Computed values

crystal  symmetry  method  remark  result
SrZn₂F₆  #12  PBEsol+D3  doubtful: it includes the strain energy of another functional's geometry  E_f -2.8 eV atom⁻¹
LaAg2  I4/mmm  r²SCAN  -  density ρ 8.166 g/cm^3; nearest-neighbor distance averaged over all atoms 3.053 angstrom; a-axis lattice constant 3.799 angstrom; unit cell dimension c 9.991 angstrom; avg. NN distance at the La site (10 neighbors) 3.234 angstrom
HfSnS₂Te₂  #164  r2SCAN+rVV10  -  mean atomic volume 26 Å3/atom
Sc₂NiAl  #25  r²SCAN  -  a-axis lattice constant 3.253 angstrom; unit-cell edge length b 4.531 angstrom; unit cell dimension c 4.810 angstrom; density ρ 4.112 g/cm^3; nearest-neighbor distance averaged over all atoms 2.711 angstrom
LaPdSb  #216  PET-OMAD-S (machine-learned potential)  -  mean atomic volume 26 Å3/atom
InAl₃N₃Sb  #6  HSE06  doubtful: it includes the strain energy of another functional's geometry  E_f -0.5 eV atom⁻¹
Y₂Co₂Te  #187  HSE06  doubtful  elastic stiffness constant C44 42.46 GPa; Voigt-Reuss-Hill Poisson ratio ν_VRH 0.342; vL (polycrystal) 4.296 km/s; polycrystalline shear wave velocity 2.105 km/s; Debye temperature (elastic) 248.5 K
MgPtGa3  I4mm  r²SCAN  -  c-axis resistivity scaling figure of merit (ρ0λ) 21.07 10⁻¹⁶ Ω m²